Computed values

vdW-DF3-opt2 gives Y2CF2 (space group R-3m) a magnetic moment of 0.00 μB per atom.
PBEsol predicts that Ca3Rh2H9 (space group P-3m1) has a density of 4.03 g/cm³ and a states at Fermi level of 0.39 per eV per atom.
PBE gives LiThCu4 (space group F-43m) a volume of 16.0 Å³ per atom.
r²SCAN+D4 gives ThH2I2 (space group P-3m1) a volume of 22.9 Å³ per atom.
G₀W₀@r²SCAN (with r²SCAN's spin-orbit coupling added) predicts that SrCd2Sb2 (space group P-3m1) has a calculated least direct gap by G0W0 with spin-orbit coupling of 0.48 eV and a calculated excess of the least direct gap over the band gap by G0W0 with spin-orbit coupling of 0.06 eV.
HSE06 gives TlCaF3 (space group R-3) a formation energy of -3.10 eV per atom.
G₀W₀@r²SCAN, before the exciton predicts that Li2GaAlO4 (space group Pc) has a calculated band gap by G0W0, before the exciton of 7.48 eV.
a calculation of effective masses (r²SCAN on HSE06+D3's structure, without spin-orbit coupling) predicts that PdSBr2 (space group P-1) has a hole mass in the lightest direction of 0.57 mₑ, a hole mass in the heaviest direction of 7.00 mₑ, a holes' distance to the next band at their edge of 0.26 eV, an electrons' least distance to the next band, among the states near their edge of 0.04 eV, a holes' least distance to the next band, among the states near their edge of 0.01 eV and a greatest mass of either carrier in any direction in r2SCAN of 8.15 mₑ.
HSE06 gives NaOH (space group Pbcm) a static dielectric constant of 10.5.
r²SCAN+rVV10 gives TlBi(IO3)4 (space group P21212) a static dielectric constant of 19.4.
HSE06 predicts that PbReO4I (space group Pmn21) has a calculated least direct gap of 2.98 eV.
a fit to the RPA's screening (on r²SCAN's bands) predicts that BiAsO4 (space group I41/amd) has an inverse range of the screening of 1.31 Å⁻¹.
r2SCAN gives Ho2CoGe6 (space group Amm2) a formation energy of -0.47 eV per atom.
PBEsol with the coupling to phonons predicts that ScRhH2 (space group P4/mmm) has a Sommerfeld coefficient γ of 6.06 mJ/(mol K²).
HSE06 gives ThAsBr (space group Pmmn) a calculated least direct gap of 1.63 eV.
r2SCAN gives Re3BeAlSi4 (space group P4/nmm) a volume of 12.7 Å³ per atom.
r²SCAN+rVV10 gives Zn2ScInS4 (space group R-3m) a density of 4.10 g/cm³ and a cohesive energy of 4.01 eV/atom.
r2SCAN gives Rb2Be2Si2O7 (space group Pnn2) (remark: without LO-TO splitting) a highest zone-center phonon of 1167 cm⁻¹.
r2SCAN predicts that BaSr (space group Pm-3m) has a width of the clear window above the lowest plasmon of 0.00 eV, a width of the hyperbolic range of photon energy of 0.00 eV, a chroma C* of 13, a lightness L* of 82, a redness a* of 0.00 and a yellowness b* of 13.
PBEsol gives NiPtCuGa (space group P4/nmm) a formation energy of -0.34 eV per atom.
HSE06 gives scheelite-type NaYMo2O8 (space group I-4) a calculated least direct gap of 4.84 eV, a density of 4.70 g/cm³ and an energy above competing phases of 17 meV/atom.
r2SCAN predicts that the (001) face of TaNiB2 (space group Pnma) (spin-unpolarized) has a surface energy of 2.95 J/m².
r2SCAN gives RbBiF6 (space group R-3) a magnetic moment of 0.00 μB per atom.
r²SCAN with independent particles and HSE06's gap, where absorption reaches 1 per μm gives cubic BP (remark: by direct transitions alone, 2.38 eV above the indirect gap) a photon energy at which absorption reaches 1 per μm of 4.34 eV.